boron nitride (F-43m), H interstitial, charge 0, spin 1/2, about C3v symmetry, nucleus: B with 4 N at 1.52 to 1.57 Å, 3.04 Å from the atom with the most spin, mean of 3 alike; PBEsol on HSE06 geometries; ¹¹B Fermi contact term A_iso: -2.38 MHz; axial part b of the boron-11 hyperfine tensor (where A∥ = a + 2b): 0.98 MHz; boron-11 quadrupole coupling constant (QCC): 0.22 MHz; local spin population from Voronoi analysis: 0.003 electrons